## (111) face of germanium capped with hydrogen atoms, neutral B atom on Ge's site, 1.25 nm² surface cell
r²SCAN+rVV10 results
mean length of the B atom's bonds to the host (in the top atomic layer): 2.14 Å
mean length of the B atom's bonds to the host (in the second atomic layer): 2.12 Å
mean length of the B atom's bonds to the host (in the third atomic layer): 2.14 Å
mean length of the B atom's bonds to the host (in the fourth atomic layer): 2.15 Å
mean length of the B atom's bonds to the host (in the eighth atomic layer): 2.16 Å
mean length of the B atom's bonds to the host (in the top atomic layer, without that site's H): 2.10 Å

## a-InGaZnO<sub>4</sub> (cooling rate 3 K/ps), O atom (bonded to 2 In and 1 Ga; 2.29 Å from the defect) at an O vacancy (charge +2; the missing O was bonded to 3 In and 1 Zn; nearest metals In at 2.2 Å, In at 2.3 Å, In at 2.6 Å, Zn at 2.7 Å and Ga at 3.1 Å)
r2SCAN results
remark: not checked against measurements; a learned potential made the glass; without the cell's charged background, about 0.2 eV higher per unit of positive charge; with the core hole its sign may differ
initial-state O 1s binding-energy shift (relative to its element's mean in the defect-free film): 0.30 eV
initial-state O 1s binding-energy shift (relative to the same atom without the defect): 0.76 eV